Simulation summary

1. KAg3VSe4 [P-43m]: r2SCAN+rVV10 electrons per atom (filled shells, K 3p) 6.0, band centre from the Fermi level (filled shells, K 3p) -14.65 eV, electrons per atom (filled shells, Ag 4d) 9.8, band centre from the Fermi level (filled shells, Ag 4d) -4.25 eV, electrons per atom (filled shells, V 3d) 3.8, band centre from the Fermi level (filled shells, V 3d) -2.67 eV
2. HfZn2Ge2 [No. 63]: r2SCAN formation energy -0.26 eV per atom
3. Cs2PbNp3S8 [No. 160]: r2SCAN+rVV10 mean Bader basin volume (Cs) 39.9 Å³, mean Bader basin volume (Pb) 36.1 Å³, mean Bader basin volume (Np) 19.5 Å³, mean Bader basin volume (S) 34.1 Å³
4. C4H12Cu2F4N2O4 [No. 15]: r2SCAN+rVV10 electrons per atom (filled shells, C 2p) 2.4, band centre from the valence band top (filled shells, C 2p) -5.67 eV, electrons per atom (filled shells, O 2p) 5.0, band centre from the valence band top (filled shells, O 2p) -5.46 eV, electrons per atom (filled shells, F 2p) 5.7, band centre from the valence band top (filled shells, F 2p) -4.02 eV
5. Ca2CoReO6 [P21/c]: r2SCAN+U bulk modulus 152 GPa
6. SrRhCuSb2 [No. 129]: r2SCAN wavelength (dip in reflectance) 510 nm, reflectance (dip in reflectance) 25 %
7. RbCoVSe3 [No. 11]: r2SCAN volume 24.6 Å³ per atom
8. ScMnNi [No. 74]: r2SCAN colour CIELAB (L*) 79, colour CIELAB (a*) 2, colour CIELAB (b*) 4, colour CIELAB (C*) 4
9. YBi2InO6 [No. 14]: r2SCAN electrons per atom (filled shells, Y 4d) 1.2, band centre from the valence band top (filled shells, Y 4d) -3.13 eV, electrons per atom (filled shells, Bi 6s) 1.7, band centre from the valence band top (filled shells, Bi 6s) -8.08 eV, electrons per atom (filled shells, Bi 6p) 1.3, band centre from the valence band top (filled shells, Bi 6p) -3.49 eV
10. LaRh2As2 [C2/m]: r2SCAN mean Bader charge (La) 1.63 e, mean Bader charge (Rh) -0.49 e, mean Bader charge (As) -0.33 e
11. Cm5O4(SeO3)2Cl3 [No. 12]: r2SCAN formation energy -2.67 eV per atom
12. BaMnGe2Cl8 [No. 2]: r2SCAN+U+rVV10 electron mass (at 6° from a) 0.34 m_e, electron mass (at 6° from the normal to the ac plane) 2.3 m_e, electron mass (at 5° from c) 9.9 m_e
13. Sc2PdGa [No. 51]: r2SCAN absorption of a small sphere in water (400 to 700 nm) 18 μm²/μm³, absorption of a small sphere in water (700 to 1350 nm) 7.0 μm²/μm³
14. TiPd14In [No. 123]: r2SCAN electrons per atom (filled shells, Ti 3d) 2.5, band centre from the Fermi level (filled shells, Ti 3d) -2.66 eV, electrons per atom (filled shells, Pd 4d) 9.3, band centre from the Fermi level (filled shells, Pd 4d) -2.63 eV, electrons per atom (filled shells, In 5s) 1.1, band centre from the Fermi level (filled shells, In 5s) -6.60 eV
15. BaCaGaGe [No. 38]: r2SCAN quadrupole coupling size (Ca) 1.95 MHz, highest NQR line (Ca) 0.401 MHz, field gradient Vzz (Ga) 2.44 ×10²¹ V/m², field gradient's asymmetry (Ga) 0.99, quadrupole coupling size (Ga) 10.1 MHz, highest NQR line (Ga) 5.81 MHz
16. SrBi2O6 [No. 193]: r2SCAN electron mass (in the ab plane) 0.45 m_e, electron mass (along c) 0.50 m_e
17. Co4Ga [No. 87]: r2SCAN states at the Fermi level 0.68 per eV per atom
18. Sb3AsS6 [No. 26]: r2SCAN+rVV10 bulk modulus 28 GPa
19. V4GaPN2 [P-6m2]: r2SCAN shear modulus 114 GPa, Young's modulus 284 GPa, Poisson ratio 0.25, density 6.09 g/cm³, hydrostatic bulk modulus 187 GPa, universal anisotropy index 0.20
20. VO(AsO4) [Pna21]: r2SCAN shifted to the HSE06 gap refractive index at long wavelengths 2.14, electronic permittivity 4.56, refractive index at 589 nm 2.26, birefringence at long wavelengths 0.044, birefringence at 589 nm 0.057, Abbe number 11
21. RbMgScF6 [No. 74]: r2SCAN + SOC valence spin splitting 0.00 meV, valence spin splitting coefficient α 0.00 eV Å, conduction spin splitting 0.00 meV, conduction spin splitting coefficient α 0.00 eV Å
22. ZnNi(CN)4 [No. 132]: r2SCAN + SOC valence spin splitting 0.00 meV, valence spin splitting coefficient α 0.00 eV Å, conduction spin splitting 0.00 meV, conduction spin splitting coefficient α 0.00 eV Å
23. NaLiMgF4 [No. 74]: HSE06 theoretical band gap 8.81 eV
24. CoPtTeO6 [No. 102]: r2SCAN+U electron density of states mass 0.57 m_e, effective density of conduction states at 300 K 1.1e+19 per cm³, distance to the next conduction band of its spin 0.37 eV, hole mass 10 m_e, hole density of states mass 13 m_e, effective density of valence states at 300 K 1.1e+21 per cm³